Calculated properties

crystal; space group; system; theory; result
Ga5P4As; R3m; (11-20) surface, 3.9 Å film; r2SCAN meta-GGA; electron affinity χ 3.68 eV
GaAlNAs; P3m1; -; SevenNet-0 (machine-learned potential); ΔH_f -0.26 eV/atom